Formula & Space group & System & Functional & Remark & Result \\
\hline
MnFePd2Ni4 & Pmm2 & - & GGA-PBEsol & - & N(E) within ~0.2 eV of EF 0.754 states/eV per atom; spin polarization near the Fermi level -35.99 %; highest spin magnetic moment among all atomic sites 3.385 Bohr magnetons \\
MnPt7Si2 & I4/mmm & -3% uniaxial strain along [001] & SOGGA & - & magnetic moment per atom 0.43 Bohr magnetons per atom \\
Mg2Cd3Se3Te2 & R3m & -3% biaxial strain in the (10-10) plane & GGA-PBEsol & - & mean atomic volume 29.0 A^3/atom \\
C6H4BrNO2 & P-1 & at 1.5 GPa & r2SCAN+D3(BJ)-ATM & doubtful & CBM effective mass 1.24 mₑ \\
Ba2BiH & P4/nmm & - & r²SCAN & - & elastic tensor component C13 11.37 GPa; elastic tensor component C33 75.35 GPa; elastic tensor component C44 15.67 GPa; Poisson's ratio from the Hill-averaged bulk and shear moduli 0.220; longitudinal sound speed in the polycrystalline material 3.079 km s⁻¹; S-wave velocity of the polycrystalline material 1.844 km s⁻¹ \\
Ta3NbC4 & Fmm2 & on the lattice of NbW3C4 & HSE & - & calculated energy gap 0.00 eV \\
ScFeC2 & Amm2 & +0.8% biaxial strain in the (001) plane & GGA-PBEsol & - & orbital magnetic moment of the most magnetic element 0.025 Bohr magnetons; strain energy 1.124 meV atom⁻¹; average in-plane normal stress (+ tensile, − compressive) 2.260 GPa \\
Mn3Fe7Pt2Pd2 & P4mm & - & GGA-PBEsol & not the ground state; doubtful & E_f 0.07 eV per atom \\